Computed values

* reaction Ru(C6H6)(chd)* → Ru(cyclo[CCHCHCHCHCH])(chd)* + H* on Ru(0001) precovered with 5.0 O per nm², 1.59 nm² cell, chd: 1,3-cyclohexadiene: harmonic transition-state theory on r²SCAN+rVV10//rev-vdW-DF2 (remark: the same calculation in rev-vdW-DF2 missed its lab check on clean surfaces' barriers; any barrier to entering the layer is left out; may be too fast, as any rise to the separated fragments isn't counted) base-10 logarithm of the reaction probability per incident gas molecule at 300 °C, if not blocked by the layer 0.0
* *NH₃ → *NH₂ + *H on CH₂CHCH₂*-precovered Mo(110), 2.7 CH₂CHCH₂* nm⁻², surface cell area 1.12 nm²: harmonic transition-state theory on r²SCAN+rVV10//rev-vdW-DF2 (remark: the same calculation in rev-vdW-DF2 missed its lab check on clean surfaces' barriers; the barrier may be too high, as the path starts above the reactants' lowest state; any barrier to entering the layer is left out) base-10 logarithm of the reaction probability per incident gas molecule at 300 °C, if not blocked by the layer -1.8